Calculated properties

At the r2SCAN level, N interstitial migration in zircon-type ZrSiO4 (path: the lowest for long-range travel, charge +3) (remark: not checked against measurements) shows a migration barrier of 2.48 eV, a migration volume (positive if pressure raises the barrier) of 2.0 Å³, a slope of the migration barrier with tensile biaxial strain in the (001) plane of 18 meV/%, a slope of the migration barrier with tensile strain under uniaxial stress along [100] (minimum over orientations) of -32 meV/% and a slope of the migration barrier with tensile strain under uniaxial stress along [100] (maximum over orientations) of 48 meV/%.
According to r2SCAN, diffusion of the interstitial N along the Σ5 (310)[001] symmetric tilt grain boundary in fluorite NiSi2 (remark: not checked against measurements) has a migration barrier (along [001]) of 1.73 eV, a migration barrier (along [1-30]) of 1.88 eV, a migration barrier in the easiest direction minus the bulk's of 1.32 eV and a migration barrier in the easiest direction minus the bulk's, plus the segregation energy of -0.65 eV.
At the r2SCAN level, Os diffusion via vacancies in Ru2Al3 (I4/mmm) (substituting for Al, as a complex with a vacant Al site) (remark: not checked against measurements; an upper bound; activation energies built on it missed their lab check) shows a migration barrier (within the (001) plane) of 1.08 eV, a upper bound on the migration barrier (in all three dimensions) of 2.89 eV and a top of the highest hop in which the guest moves (above the lowest guest-vacancy pair) of 0.74 eV.
At the optB86b-vdW on r2SCAN geometries level, Mn migration by the vacancy mechanism in IrO2 (P42/mnm) (on Ir's site, paired with a vacancy of Ir) (remark: not checked against measurements; a saddle isn't fully relaxed; a lower path may be missing; activation energies built on it missed their lab check) shows a migration barrier (in all three dimensions) of 4.18 eV and a top of the highest hop in which the guest moves (above the lowest guest-vacancy pair) of 2.88 eV.
At the RPBE on r2SCAN geometries level, Ca diffusion via vacancies in RhAl (Pm-3m) (substituting for Al, as a complex with a vacant Al site) (remark: not checked against measurements; an upper bound; activation energies built on it missed their lab check) shows a migration barrier (in all three dimensions) of 1.78 eV and a top of the highest hop in which the guest moves (above the lowest guest-vacancy pair) of 1.23 eV.
At the r2SCAN level, Pd migration by the vacancy mechanism in PtAl2 (Fm-3m) (on Al's site, paired with a vacancy of Al) (remark: not checked against measurements; activation energies built on it missed their lab check) shows a migration barrier (in all three dimensions) of 1.50 eV and a top of the highest hop in which the guest moves (above the lowest guest-vacancy pair) of 1.50 eV.
According to DD-PBE0, diffusion of the Al self-interstitial along the (10-14) twin boundary in corundum Al2O3 (charge +3) (remark: the same calculation in r2SCAN missed its lab check; no finite-size charge correction; the two grains differ in potential) has a migration barrier (along [-12-10]) of 2.46 eV, a migration barrier (along [-2021]) of 2.06 eV and a migration barrier in the easiest direction minus the bulk's of 0.62 eV.
At the r2SCAN level, diffusion of the pair of substitutional Al and a vacancy on Si sites in bulk C54 TiSi2 (remark: not checked against measurements) shows a migration barrier of 0.77 eV.